{"compound": "NaBiI4O12", "space_group": "P21212, #18", "method": "r2SCAN+rVV10", "remark": "without LO-TO splitting", "highest optical phonon frequency at Γ [1/cm]": 801}
{"compound": "IrGeP", "space_group": "Pmn21", "method": "r2SCAN+rVV10", "remark": "without LO-TO splitting", "highest optical phonon frequency at Γ [1/cm]": 462}
{"compound": "SnBa3S4", "space_group": "R3m, #160", "method": "r2SCAN meta-GGA", "remark": "without LO-TO splitting", "highest optical phonon frequency at Γ [1/cm]": 234}
{"compound": "Al2Ra3N4", "space_group": "Pnna, #52", "method": "DFT (PBEsol)", "remark": "without LO-TO splitting", "highest optical phonon frequency at Γ [1/cm]": 661}